Crystal  Space group  System  Method  Remark  Result  lab value
orthorhombic AuCHf3  Cmcm  -  r²SCAN  -  reflectance at 450 nm 41 %; reflectance at 550 nm 50 %; reflectance at 633 nm 54 %; reflectance at 650 nm 54 %  -
tetragonal AsCsMn  P4/nmm  -  r2SCAN+rVV10  -  electron effective mass 0.61 mₑ  -
monoclinic Pt7Sb4Sm3  C2/m  121Sb Mössbauer spectrum  r²SCAN  -  ⟨δ⟩ relative to InSb 1.40 mm/s  -
tetragonal PSY2  P4/mmm  -  r²SCAN  -  mean Bader basin volume V_Bader of Y 15.1 Å³; mean Bader basin volume V_Bader of P 30.4 Å³; mean Bader basin volume V_Bader of S 27.3 Å³  -
monoclinic Ca2LaPt2  P21/m  -  r²SCAN  -  mean Bader basin volume V_Bader of Ca 16.2 Å³; mean Bader basin volume V_Bader of La 27.2 Å³; mean Bader basin volume V_Bader of Pt 39.7 Å³  -
tetragonal In6LaSc  P4/mmm  -  r²SCAN  -  magnitude of the Sc quadrupole coupling constant 6.05 MHz; highest Sc NQR frequency 1.30 MHz  -
tetragonal GaNi3Zn2  P4/mmm  -  r²SCAN  -  ΔH_f -0.30 eV/atom  -
hexagonal AlC3Cr2Ti2  P63/mmc  -  r²SCAN  metallic, and in good metals electrons carry most of the heat  Pugh ratio (K/G) 1.29; longitudinal wave velocity 8.67 km/s; transverse acoustic velocity 5.35 km/s; mean acoustic wave velocity 5.90 km/s; Debye temperature T_D 790 K; minimum phonon thermal conductivity 2.2 W/mK  -
CoAlF6  P-1  -  r2SCAN+U  -  incompressibility 42 GPa  -
hexagonal As2PSbZr4  P-6m2  -  r²SCAN  -  bandwidth of hyperbolic dispersion 0.00 eV; ⟨ε_2^inter⟩ (800–2500 nm) 37  -
tetragonal Pd2Sn2Sr  I4/mmm  -  r²SCAN  -  unscreened Drude plasma energy 5.47 eV; lowest principal unscreened plasma frequency 5.40 eV; lowest bulk plasmon energy 11.75 eV; negative of the ratio of the real to the imaginary part of the permittivity at 633 nm 0.77; absorptance averaged over the solar spectrum in the opaque limit 39 %; daylight transmittance of a 10 nm film 51 %  -
Cs5H3At2  C2/m  -  r2SCAN+rVV10 shifted to the HSE06 gap  -  long-wavelength index of refraction 1.73; ε_∞ 3.00; n(589 nm) 1.78; optical birefringence (λ → ∞) 0.010; birefringence Δn at 589 nm 0.012; constringence 20  -
YScRuIn  P4mm  -  r²SCAN  -  stiffness matrix element C11 176 GPa; stiffness matrix element C12 45.0 GPa; stiffness matrix element C13 70.8 GPa; stiffness matrix element C33 105 GPa; stiffness matrix element C44 51.7 GPa; stiffness matrix element C66 45.3 GPa  -
Ba2GaHP4O14  P-1  -  r²SCAN  -  electron effective mass 0.52 mₑ  -
hexagonal Ag3Au12In  P-6m2  -  r²SCAN  -  Fermi-level density of states 0.30 per eV per atom  -
Tl3HoSb2Se6  C2/m  -  HSE  4f levels left out  theoretical E_gap 1.07 eV  -
tetragonal Co2CrMn  P4/mmm  -  r²SCAN  -  smallest cobalt–cobalt separation d_min 2.49 Å; Cr–Mn nearest-neighbor distance 2.49 Å  -
monoclinic Ag2Cl6MnNa2  C2/m  -  r2SCAN+U+rVV10 shifted to the HSE06 gap  -  long-wavelength index of refraction 1.81; ε_∞ 3.27; n(589 nm) 1.84; optical birefringence (λ → ∞) 0.015; birefringence Δn at 589 nm 0.019; constringence 37  -
triclinic C12H12BN8Tl  P-1  -  r2SCAN+rVV10  -  energy separation ΔE to the next valence band 0.00 eV  -
La6RhIr2N  R3  -  r²SCAN  -  mean atomic volume 28.0 A^3/atom  -
NiCr2O6  P-1  -  r2SCAN+U  -  largest sphere-integrated spin magnetic moment 1.63 μB  -
Sr2NCl  R-3m  -  r²SCAN  -  Sr-site V_zz 2.99 ×10²¹ V/m²; electric field gradient asymmetry η at the strontium nucleus 0.00; magnitude of the Sr quadrupole coupling constant 22.1 MHz; highest Sr NQR frequency 3.68 MHz; N-site V_zz 1.12 ×10²¹ V/m²; electric field gradient asymmetry η at the nitrogen nucleus 0.00  -
tetragonal Ba2CuNaO4  P4/mmm  -  r2SCAN with spin–orbit coupling  -  energy separation of the spin-split valence bands 0.00 meV; spin-splitting coefficient α_VB 0.00 eV Å; magnitude of the conduction-band spin splitting 0.00 meV; spin-splitting strength α in the conduction band 0.00 eV Å  -
tetragonal MnNNi2Zn  P4/mmm  -  r²SCAN  -  Mn–N nearest-neighbor distance 1.90 Å; Ni–N nearest-neighbor distance 1.90 Å; Ni–Zn nearest-neighbor distance 2.69 Å  -
tetragonal AcNaO8Tc2  I-4  -  r²SCAN  -  electron effective mass 2.50 mₑ  -
orthorhombic B4EuO7  Pmn21  -  r2SCAN+U  -  mean Eu spin moment together with the spin it induces in its surroundings 7 μB  -
tetragonal Co3FeLa2Si4  P-4m2  -  r²SCAN  -  Co 3d electron count per atom (filled states) 7.9; occupied Co 3d band center relative to the Fermi level -2.09 eV; Si 3p electron count per atom (filled states) 3.0; occupied Si 3p band center relative to the Fermi level -3.23 eV  -
vacancy-ordered double perovskite Cl6Cs2Ti  -  -  r2SCAN+rVV10  -  electron effective mass 4.30 mₑ  -
monoclinic AuGeSc2  P21/m  -  r²SCAN  -  reflectance at 450 nm 47 %; reflectance at 550 nm 48 %; reflectance at 633 nm 49 %; reflectance at 650 nm 50 %  -
rhombohedral CrLaO3  R-3c  -  GW (G0W0 from r2SCAN)  -  theoretical E_gap 3.76 eV  CrLaO3 (Pnma): band gap = 3.21 eV (powder)
tetragonal NbZr2  P4/nmm  -  r²SCAN  -  mean Bader basin volume V_Bader of Zr 21.9 Å³; mean Bader basin volume V_Bader of Nb 20.7 Å³  -
monoclinic C2H3AgN6O2  P21/c  -  r2SCAN+rVV10  -  theoretical E_gap 2.53 eV  -